DFT results

Calculations on cubic NaB6 [Pm-3m, No. 221] with r2SCAN+rVV10 yield a volumetric mass density of 2.05 g cm⁻³, an E_coh per atom of 5.61 eV per atom and an electronic DOS g(EF) of 0.15 per eV per atom. Experiment gives NaB6 (phase not stated) a density of 2.12 g/cm³ (300 K, pycnometric). With r2SCAN+U, we obtain for orthorhombic Li4TiF7 [Imm2, No. 44] a volumetric mass density of 2.39 g cm⁻³ and an E_hull (compound itself excluded from the hull) of 27 meV atom⁻¹. Calculations on cubic Eu2Nb2O7 [Fd-3m, No. 227] with DFT (r2SCAN) yield a volumetric mass density of 6.74 g cm⁻³, an E_hull (compound itself excluded from the hull) of 23 meV atom⁻¹, an E_coh per atom of 6.54 eV per atom and an electronic DOS g(EF) of 0.94 per eV per atom. With r2SCAN+rVV10, we obtain for monoclinic Tl2PbCl6 [P21/c, No. 14] a volumetric mass density of 5.51 g cm⁻³, an E_hull (compound itself excluded from the hull) of 79 meV atom⁻¹ and an E_coh per atom of 2.85 eV per atom. With DFT (r2SCAN), we obtain for cubic LiMg2Ga [Fm-3m, No. 225] a volumetric mass density of 2.87 g cm⁻³, an E_hull (compound itself excluded from the hull) of 3 meV atom⁻¹, an E_coh per atom of 2.16 eV per atom and an electronic DOS g(EF) of 0.22 per eV per atom. With r2SCAN+U, we obtain for BaNiO2 [R-3m] a volumetric mass density of 6.75 g cm⁻³ and an E_hull (compound itself excluded from the hull) of 308 meV atom⁻¹. Calculations on orthorhombic BiHgS2Cl [Pnma, No. 62] with r2SCAN+rVV10 yield a volumetric mass density of 7.06 g cm⁻³, an E_hull (compound itself excluded from the hull) of 23 meV atom⁻¹ and an E_coh per atom of 2.72 eV per atom. With optB86b-vdW, we obtain for tetragonal LuOCl (lutetium oxychloride) [P4/nmm, No. 129] a volumetric mass density of 7.86 g cm⁻³. With r2SCAN+rVV10, we obtain for monoclinic Ge3O4F4 [Pm, No. 6] a volumetric mass density of 4.59 g cm⁻³ and an E_coh per atom of 4.64 eV per atom. With r2SCAN+rVV10, we obtain for HgBr2 [P-3m1] a volumetric mass density of 6.80 g cm⁻³, an E_hull (compound itself excluded from the hull) of 19 meV atom⁻¹ and an E_coh per atom of 1.76 eV per atom. Experimentally, HgBr2 (Cmc21) has a cohesive energy of 109.1 kcal/mol (298 K). Experimentally, HgBr2 (rhombic, Cmc21) has a density of 6.109 g/cm³ (298 K). Calculations on orthorhombic Re2MnNiSi2 [Cmcm, No. 63] (no spin) with DFT (r2SCAN) yield a volumetric mass density of 12.69 g cm⁻³, an E_coh per atom of 5.60 eV per atom and an electronic DOS g(EF) of 0.635 per eV per atom. With DFT (r2SCAN), we obtain for orthorhombic EuMgH4 [Cmc21, No. 36] a volumetric mass density of 4.27 g cm⁻³, an E_hull (compound itself excluded from the hull) of -4 meV atom⁻¹ and an E_coh per atom of 2.69 eV per atom. With r2SCAN+U+rVV10, we obtain for triclinic MnCrF6 [P-1, No. 2] a volumetric mass density of 4.00 g cm⁻³. With DFT (r2SCAN), we obtain for monoclinic Na4CuAgAs2 [C2/m, No. 12] a volumetric mass density of 3.96 g cm⁻³ and an E_coh per atom of 2.57 eV per atom. Calculations on rhombohedral NiF2 (nickel fluoride) [R-3m, No. 166] with r2SCAN+rVV10 yield a volumetric mass density of 4.80 g cm⁻³, an E_hull (compound itself excluded from the hull) of 98 meV atom⁻¹ and an E_coh per atom of 4.41 eV per atom. As measured, NiF2 (P42/mnm) has a density of 4.7 g/cm³ (298 K) and a cohesive energy of 4.26 eV per atom (heats of formation). Calculations on tetragonal magnesium cobalt hydride with DFT (r2SCAN) yield a volumetric mass density of 2.93 g cm⁻³ and an E_coh per atom of 2.78 eV per atom. In the lab, it shows a density of 2.882 g/cm³. Calculations on Cs3BiO4 [I-42m] with r2SCAN+rVV10 yield a volumetric mass density of 5.25 g cm⁻³, an E_hull (compound itself excluded from the hull) of 68 meV atom⁻¹ and an E_coh per atom of 3.41 eV per atom. With DFT (r2SCAN), we obtain for orthorhombic MgSiAs2 (magnesium silicon arsenide) [Pna21, No. 33] a volumetric mass density of 3.57 g cm⁻³, an E_hull (compound itself excluded from the hull) of -18 meV atom⁻¹ and an E_coh per atom of 3.45 eV per atom. With r2SCAN+rVV10, we obtain for rhombohedral ZnAlSbTe [R3m, No. 160] a volumetric mass density of 4.95 g cm⁻³, an E_hull (compound itself excluded from the hull) of 9 meV atom⁻¹ and an E_coh per atom of 3.06 eV per atom. With DFT (r2SCAN), we obtain for tetragonal GdRhPd5Bi [P4/mmm, No. 123] a volumetric mass density of 12.16 g cm⁻³, an E_hull (compound itself excluded from the hull) of 59 meV atom⁻¹, an E_coh per atom of 4.50 eV per atom and an electronic DOS g(EF) of 0.61 per eV per atom. Calculations on rhombohedral Rb2LiWBr6 [R3m, No. 160] with DFT (r2SCAN) yield a volumetric mass density of 4.48 g cm⁻³, an E_hull (compound itself excluded from the hull) of 49 meV atom⁻¹ and an E_coh per atom of 3.26 eV per atom. With DFT (r2SCAN), we obtain for Ca2Hf3Ta2O13 [P1] a volumetric mass density of 8.31 g cm⁻³, an E_hull (compound itself excluded from the hull) of 93 meV atom⁻¹ and an E_coh per atom of 7.25 eV per atom. With r2SCAN+U, we obtain for β-manganese pyrovanadate a volumetric mass density of 3.84 g cm⁻³. In experiments on it, the density is 3.8 g/cm³ (thortveitite type, X-ray). Calculations on monoclinic AsHBr2 [P21, No. 4] with rVV10 yield a volumetric mass density of 4.11 g cm⁻³.